K2Cu2VTe4 (C222) | r2SCAN+rVV10 | computed fundamental gap including spin–orbit effects: 0.00 eV
Cs2CrTe3O12 (R-3m) | r2SCAN | maximum sphere-projected spin moment: 1.65 Bohr magnetons
Ruddlesden-Popper Sr2HfO4 (I4/mmm) | r2SCAN | magnitude of the Hf quadrupole coupling constant: 250 MHz | highest NQR transition frequency for Hf: 53.6 MHz
C10H4F2 (P2_1/c) | r2SCAN+rVV10 | ratio of bulk to shear moduli (K/G): 2.07 | longitudinal sound velocity: 3.61 km/s | shear wave velocity: 1.96 km/s | average acoustic velocity: 2.19 km/s | Debye characteristic temperature: 295 K | amorphous limit of the lattice thermal conductivity: 0.86 W m⁻¹ K⁻¹
LaPdAuIn (R3m) | r2SCAN | La 5d partial density of states at the Fermi level per eV per La atom: 0.86 | La 4f partial density of states at the Fermi level per eV per La atom: 0.091 | Pd 4d partial density of states at the Fermi level per eV per Pd atom: 0.27 | Au 5d partial density of states at the Fermi level per eV per Au atom: 0.088 | In 5s partial density of states at the Fermi level per eV per In atom: 0.040 | In 5p partial density of states at the Fermi level per eV per In atom: 0.80
Ba2AuGeSi2 (Fmmm) | r2SCAN | DOS at the Fermi level: 0.15 per eV per atom
ordered LiTiPtGa0.5Al0.5 (P-4m2) | r2SCAN | effective mass of holes in the a–b plane: 1.2 m₀ | c-axis hole mass m_h,c: 2.0 m₀
Sc3C (R-3m) | r2SCAN | computed energy band gap: 0.00 eV
CuMnP2O7 (C2) | r2SCAN+U | mean atomic volume: 11.2 A^3/atom
CaRhF6 (P312) | r2SCAN | mean atomic spin moment of rhodium including its induced spin density: 1 Bohr magnetons
Sr2GeBr6 (P2_1/c) | r2SCAN+rVV10 | energy separation between the two highest valence bands: 0.00 eV
Nb5C2 (C2/c) | r2SCAN | DOS at the Fermi level: 0.55 per eV per atom
Na4PmTm3Te8 (R-3m) | r2SCAN+rVV10 shifted to the HSE06 gap | refractive index in the long-wavelength limit: 2.62 | optical dielectric constant: 6.88 | real refractive index (589 nm): 2.96 | birefringence Δn at long wavelengths: 0.177 | 589 nm birefringence: 0.324 | lowest photon energy with direct absorption coefficient α_dir ≥ 1 μm⁻¹: 2.77 eV
SrIr2Zn (R-3m) | r2SCAN | DOS at the Fermi level: 0.73 per eV per atom
Ni3Rh2Pt4 (C2/m) | r2SCAN | bulk modulus: 237 GPa
Co2FeAl (P4/mmm) | r2SCAN | (ρλ)_max (worst transport axis): 16.6 ×10⁻¹⁶ Ω m² | spin polarization of the current: 99 %